Compound  Symmetry  System  Functional  Remark  Result
Pb3Sn2Se4Te (11-20) surface  R3m  8.6 Å thick  r2SCAN  -  surface formation energy 0.22 J m-2
Pd6Ge2Sb  P31m  Al substitutional on Sb, 1 of 6 replaced  r2SCAN+rVV10  -  density of states N(E) averaged over approximately EF ± 0.4 eV 0.196 states/eV per atom
Ni7Cu2  P-31m  neutral Cu-site vacancy, cell size N_atoms = 27  PBEsol  -  density of states N(E) averaged over approximately EF ± 0.4 eV 1.505 states/eV per atom; spin polarization near the Fermi level -54.15 %; net magnetic moment of the simulation cell (spin only) 11.23 Bohr magnetons; largest on-site spin moment 0.630 Bohr magnetons
Ba2TiNbO6  Fm-3m  -  MS-B86bl  -  density of states N(E) averaged over approximately EF ± 0.4 eV 0.223 states/eV per atom
SnSiGe2 (010) surface  Imm2  13.6 Å thick hydrogen-passivated film  SevenNet-0 (machine-learned potential)  -  E_surf with the bulk solid and H2 molecules as reference states 0.204 J m-2
Sc2VC2  C2/c  -  MACE-MPA-0 (machine-learned potential)  -  bulk elastic modulus 136 GPa
HfN (hafnium mononitride)  P63/mmc  neutral interstitial N, cell size N_atoms = 36  BLYP  -  density of states N(E) averaged over approximately EF ± 0.4 eV 0.230 states/eV per atom
NbW2 (10-10) surface  P-3m1  7.8 Å thick  PBEsol  -  surface formation energy 3.67 J m-2
MgCd5Te6  P-4m2  neutral Mg antisite on the Cd site (site 1 of 3), cell size N_atoms = 24  HSE06  -  theoretical largest Eg near the Fermi energy 1.844 eV; theoretical gap between the highest occupied and lowest unoccupied levels 1.844 eV
SrMg2In6  Immm  neutral Sr vacancy, 36-atom cell, from the pure elements  HSE06  doubtful: it includes the strain energy of another functional's geometry  defect formation energy 2.30 eV
NaLi2Rh3S6  R-3  -  AM05  -  ΔHf -0.89 eV per atom
Zn2SnGeAs4 (100) surface  I-4  14.4 Å thick  r2SCAN  -  surface formation energy 0.90 J m-2
Rh3Ni4  -  thin (001)-oriented layer, around 12 Å thick, {100} surface in the parent cubic setting, substitutional Ir on the outermost Rh sites  PBEsol  -  work function 5.73 eV
Mg2CdZn2Se5  P1  neutral Se vacancy (next to 4 Mg), 30-atom cell, from the pure elements  HSE06  doubtful: it includes the strain energy of another functional's geometry  defect formation energy 4.18 eV
CaFeO2Cl  C2/m  -  PBEsol+DMFT  not the ground state  maximum dynamically screened moment of a d shell in the paramagnetic state 4.703 Bohr magnetons; highest instantaneous on-site magnetic moment of the d electrons 4.730 Bohr magnetons
Ca2Ir3Si  R-3m  neutral H interstitial, 24-atom cell, from the pure elements  optB86b-vdW  doubtful: it includes the strain energy of another functional's geometry  defect formation energy -0.01 eV
Nb4W3 (0001) surface  R-3m  6.5 Å thick  TASK  -  work function 3.64 eV
Ga4PAs2Sb  P-4m2  -  vdW-DF-C09  -  theoretical largest Eg near the Fermi energy 0.338 eV; theoretical gap between the highest occupied and lowest unoccupied levels 0.338 eV
ZnSiO3 (zinc metasilicate)  Ibam  Co substitutional on Si, 1 of 8 replaced  DSH  -  theoretical gap between the highest occupied and lowest unoccupied levels 5.782 eV; net magnetic moment of the simulation cell (spin only) 5 Bohr magnetons; largest on-site spin moment 3.633 Bohr magnetons
RbCo2Se2 (101) surface  I4/mmm  3.7 Å thick  PBEsol  -  mean nearest-neighbour (NN) spacing 2.502 Å; slab thickness between the outermost nuclei 2.814 Å; closest atom–atom distance 2.254 Å
LiAuC2  P-6m2  Cd substitutional on Au, 1 of 12 replaced  HSE06  -  theoretical largest Eg near the Fermi energy 1.937 eV; theoretical gap between the highest occupied and lowest unoccupied levels 0.000 eV
NbCo4Ni  F-43m  Ta substitutional on Nb, 1 of 4 replaced  HSE06  doubtful: it includes the strain energy of another functional's geometry  ΔE_sub -0.19 eV
KCu4S3  P4/mmm  Ba substitutional on K, 1 of 4 replaced  PET-OMat-S (machine-learned potential)  -  ΔE_sub -1.70 eV
Co2ZrSi2  I4/mmm  Ga substitutional on Co, 1 of 10 replaced  r2SCAN  -  ΔE_sub 1.63 eV